unsupported (-111) nanosheet comprising 6 cationic layers of m-HfO2 (P21/c), bare, doped with 2 Nd for Hf and 1 O vacancy per 44 Å² cell, dopants in the outermost cation layer by r2SCAN+rVV10 (remark: not checked against measurements) -> mean effective coordination number of Nd 5.45, mean bond length of Nd 2.329 Å, mean Bader charge of Nd 2.15 e, shortest distance from Nd to Nd 3.57 Å, shortest distance from Nd to O vacancy 2.02 Å, mean change in the bond vectors far from the dopants 0.00 Å
excess Ir atom in non-crystalline HfO2, mean over cells' lowest sites by PBEsol on r2SCAN geometries (remark: not checked against measurements; a learned potential made the glass) -> transition level above valence band (+3/+1) 1.39 eV, transition level above valence band (+1/-1) 2.53 eV
amorphous InGaZnO_x (In/Ga/Zn molar ratio 2/2/1), Ga atom (bonded to 5 O at 1.87 to 2.14 Å), defect-free, quenched sample 6 by r2SCAN with semicore states (remark: such values missed their lab check; a learned potential made the glass) -> quadrupole coupling C_Q of ⁷¹Ga -12.2 MHz
CH3NCH2 adsorbed on Rh(111) by rev-vdW-DF2 -> zero-point energy change on adsorption 0.04 eV, net Bader charge on the adsorbate -0.26 e, work function change on adsorption (one adsorbate per 1.01 nm²) -0.71 eV, highest harmonic wavenumber of the adsorbate 2973 cm-1